Computed values

| Compound | Space group | System | Method | Remark | Result | observed |
|---|---|---|---|---|---|---|
| tetragonal BaTiO3 | P4mm | - | r2SCAN | - | lattice constant a 3.972 Å; lattice constant c 4.113 Å | a = 3.995, c = 4.034 Å (tetragonal, 298 K) |
| MgZnO2 | Pmm2 | Ag substituting for Zn (site 2 of 3), 1 in 8 | r2SCAN | - | lattice constant a 3.242 Å; lattice constant b 6.502 Å; lattice constant c 9.139 Å; mean distance from the doped site to its 4 nearest neighbours 2.206 Å; change in volume per atom 1.892 % | - |
| hexagonal SrZnGa | P6₃/mmc | Cd-on-Zn substitution (CdZn), 1 in 8 | PBEsol | doubtful: the k-mesh, or the interpolation on it, may be too coarse | lattice constant a 4.574 Å; lattice constant c 7.940 Å | - |
| monoclinic ordered MoS₀.₇₅Se₀.₇₅Te₀.₅ | Cm | - | r2SCAN+D3(BJ) | - | lattice constant a 26.71 Å; lattice constant b 3.305 Å; lattice constant c 5.718 Å | - |
| tetragonal Al₅As₄Bi | I4̄ | - | HSE06 | - | lattice constant a 9.168 Å; lattice constant c 5.805 Å; density 4.380 g/cm³; mean distance to the nearest neighbour 2.486 Å; mean distance from Bi to its 4 nearest neighbours 2.688 Å | - |
| cubic CrIr₃ | Pm3̄m | Pd-on-Cr substitution (PdCr), 1 in 8 | PBEsol | - | lattice constant a 3.783 Å; mean distance from the doped site to its 12 nearest neighbours 2.714 Å; change in volume per atom 0.474 % | - |
| monoclinic Bi₂Se₃O₁₀ | C2/c | As-on-O substitution (AsO) (site 4 of 5), 1 in 20 | HSE06 | - | lattice constant a 15.97 Å; lattice constant b 8.167 Å; lattice constant c 8.118 Å; mean distance from the doped site to its nearest neighbour 1.772 Å; change in volume per atom 6.761 % | - |
| tetragonal CaTiNbIr₂ | I4̄m2 | Hf-on-Ca substitution (HfCa), 1 in 5 | r2SCAN | - | lattice constant a 4.345 Å; lattice constant c 10.47 Å; mean distance from the doped site to its 16 nearest neighbours 3.337 Å; change in volume per atom -1.244 % | - |
| triclinic Cu₂C₃S₃ | P1̄ | - | r2SCAN | - | lattice constant a 3.880 Å; lattice constant b 8.243 Å; lattice constant c 8.321 Å | - |
| trigonal Cd₅HgS₂Te₄ | P3m1 | Bi-on-Te substitution (BiTe) (site 4 of 4), 1 in 12 | r2SCAN | - | lattice constant a 4.474 Å; lattice constant c 22.08 Å; mean distance from the doped site to its 4 nearest neighbours 2.813 Å; change in volume per atom 0.120 % | - |
| triclinic AgCu₂O₄ | P1̄ | Cd-on-Cu substitution (CdCu) (site 1 of 2), 12.5% Cd | PBEsol | - | lattice constant a 4.775 Å; lattice constant b 3.517 Å; lattice constant c 5.215 Å; mean distance from the doped site to its 4 nearest neighbours 2.166 Å; change in volume per atom -1.691 % | - |
| monoclinic CsRbAg₂ZrTe₄ | P2 | Bi-on-Te substitution (BiTe) (site 1 of 2), 1 in 16 | HSE06 | - | lattice constant a 6.634 Å; lattice constant b 6.625 Å; lattice constant c 8.256 Å; mean distance from the doped site to its 3 nearest neighbours 2.887 Å; change in volume per atom 0.178 % | - |
| orthorhombic TiNbGaAl | Pmmm | Sn-on-Al substitution (SnAl), 1 in 8 | r2SCAN | - | lattice constant a 3.943 Å; lattice constant b 4.009 Å; lattice constant c 4.099 Å; mean distance from the doped site to its 12 nearest neighbours 2.896 Å; change in volume per atom 1.249 % | - |
| Ti₂GaC MAX phase | - | Si-on-C substitution (SiC), 12.5% Si | r2SCAN | - | lattice constant a 3.117 Å; lattice constant c 13.38 Å; mean distance from the doped site to its 6 nearest neighbours 2.314 Å; change in volume per atom 3.480 % | - |
| orthorhombic Y₂Ir₃AuSi₄ | C222 | Ge-on-Si substitution (GeSi) (site 2 of 3), 1 in 12 | PBEsol | - | lattice constant a 5.852 Å; lattice constant b 5.824 Å; lattice constant c 9.910 Å; mean distance from the doped site to its 4 nearest neighbours 2.451 Å; change in volume per atom 0.555 % | - |
| hexagonal GdInO₃ | P6₃cm | Hf-on-Gd substitution (HfGd) (site 2 of 2), 1 in 6 | PBEsol | - | lattice constant a 6.272 Å; lattice constant c 12.37 Å; mean distance from the doped site to its 7 nearest neighbours 2.189 Å; change in volume per atom -1.371 % | - |